First-principles data

According to DFT-PBE, SnGe2S5O [P1] has an enthalpy of mixing ΔH_mix from the C2 end members SnGe2O6 and SnGe2S6 of 13.88 meV atom⁻¹.

At the PW91 level, SnGe2S4O2 [P1] (remark: doubtful: it includes the strain energy of another functional's geometry) shows an enthalpy of mixing ΔH_mix from the C2 end members SnGe2O6 and SnGe2S6 of 32.09 meV atom⁻¹.